First-principles data

- amorphous HfO2 with 6.7×10¹⁴ OH/cm², reaction C8H11O3Si* + H2O → C8H12O3Si + OH* at a full inhibitor layer of trimethoxy(phenyl)silane (bound by SiPh(OMe)3 + H* → SiC8H11O2* + CH4O; 2.5 per nm²), 1.19 nm² supercell, gas pressure 10 Pa: transition-state theory on rev-vdW-DF2//r2SCAN+rVV10 (remark: r2SCAN+rVV10 missed its lab check on layers' densities and losses; a higher saddle may lie on the way; an unconfirmed saddle; one patch of a glass that a learned potential made; the loss may only thin the layer; with estimated vibrations) log10(net TOF / s⁻¹) at 150 °C, without competing reactions -5.0, log10(net TOF / s⁻¹) at 250 °C, without competing reactions -3.9, log10(net TOF / s⁻¹) at 350 °C, without competing reactions -3.1, log10(net TOF / s⁻¹) at 450 °C, without competing reactions -2.5
- amorphous SiO2 with 4.1×10¹⁴ OH/cm², bis(ethylcyclopentadienyl)ruthenium adsorbed on a full inhibitor layer of (dimethylamino)dimethyl(octyl)silane (bound by SiMe2(nOct)(NMe2) + H* → SiC10H23* + C2H7N; 2.8 per nm²), less one molecule per cell,, 1.45 nm² supercell, gas pressure 10 Pa: transition-state theory on r2SCAN+rVV10 (remark: not checked against measurements; a better pose may have been missed; one patch of a glass that a learned potential made; the reference layer relaxed to a lower form; the slab has a lower form; with estimated vibrations) log10 of the fractional coverage of physisorbed or chemisorbed intact molecules in equilibrium with the gas at 250 °C, not counting reactions -7.1
- clean Ru(10-10) surface, tetrakis(dimethylamido)hafnium adsorbed, 0.92 nm² supercell: transition-state theory on optB88-vdW//r2SCAN+rVV10 (remark: not checked against measurements; crowded by its periodic images; its electronic state is in doubt; r2SCAN+rVV10's magnetism here may be an artefact) molecular desorption activation energy from the local Arrhenius slope at 250 °C 4.08 eV, lg(k_des/s⁻¹), molecular desorption, T = 150 °C -25.0, lg(k_des/s⁻¹), molecular desorption, T = 250 °C -15.7, lg(k_des/s⁻¹), molecular desorption, T = 350 °C -9.4, lg(k_des/s⁻¹), molecular desorption, T = 450 °C -4.8
- model Ru native oxide: disordered RuO2 overlayer on Ru(0001), 3.8 OH per nm², tetrakis(dimethylamido)hafnium adsorbed on a full inhibitor layer of bis(dimethylamino)dimethylsilane (bound by SiMe2(NMe2)2 + H* → SiC4H12N* + C2H7N; 1.9 per nm²), 1.57 nm² supercell: transition-state theory on r2SCAN+rVV10 (remark: not checked against measurements; a surface atom is drawn up, over an unknown barrier; one patch of a glass that a learned potential made; with estimated vibrations) molecular desorption activation energy from the local Arrhenius slope at 250 °C 1.02 eV, log10(A_des / s⁻¹) for molecular desorption at 250 °C 22.2, lg(k_des/s⁻¹), molecular desorption, T = 150 °C 10.0, lg(k_des/s⁻¹), molecular desorption, T = 250 °C 12.4
- amorphous Al2O3 with 7.2×10¹⁴ OH/cm², reaction O-[C10H23Si]* + MoO2Cl2 → O-MoOCl2(O[C10H23Si])* at a full inhibitor layer of (dimethylamino)dimethyl(octyl)silane (bound by SiMe2(nOct)(NMe2) + H* → SiC10H23* + C2H7N; 2.7 per nm²), 1.11 nm² supercell, gas pressure 10 Pa: transition-state theory on r2SCAN+rVV10 (remark: not checked against measurements; an unconfirmed saddle; one patch of a glass that a learned potential made; the product can fall back, so it assumes a further step that takes 1 s; the slab has a lower form; with estimated vibrations) log10(net TOF / s⁻¹) at 250 °C, without competing reactions -9.1, log10(net TOF / s⁻¹) at 400 °C, without competing reactions -8.4, log10(net TOF / s⁻¹) at 550 °C, without competing reactions -9.5
- clean Cu(111) surface, reaction Co(CO)3(NO) → O* + C3CoNO3*, 0.88 nm² supercell, gas pressure 10 Pa: transition-state theory on r2SCAN+rVV10 (remark: this method missed its lab check on sticking probabilities) log10 of the pre-exponential factor for the reaction from the adsorbed state in s⁻¹ at 250 °C 12.9, log10 of the first-order rate constant for reaction of the adsorbed species, in s⁻¹, at 250 °C 6.6, log10 of the back-reaction rate constant in s⁻¹ at 250 °C -2.4, base-10 logarithm of the per-site forward rate in s⁻¹ at 250 °C, assuming no reverse reaction 2.9
- clean Mo(110) surface, inhibitor layer of hexanethiol (bound by HexSH → C6H13S* + ½ H2), 1.54 nm² slab cell, inhibitor loading 0.7 molecules/nm²: r2SCAN+rVV10 mean S-Mo bond length to the surface 2.43 Å, average total Bader charge of the largest chemisorbed fragment of a molecule -0.64 e, difference in cell dipole moment, inhibited minus uninhibited surface (positive if its positive end points outward) 0.69 e Å
- bare TiN(100), reaction [C4H7O2]* + Mo(CO)6 → [C4H7O2]Mo(CO)5* + CO at a full inhibitor layer of butanoic acid (bound by nPrCOOH → C4H7O2* + ½ H2; 5.6 per nm²), less one molecule per cell,, 1.78 nm² cell: rev-vdW-DF2//r2SCAN+rVV10 (remark: not checked against measurements; a higher saddle may lie on the way; an unconfirmed saddle) ΔE_TS (vs. separated reactants) 1.41 eV, activation energy from the adsorbed state 1.72 eV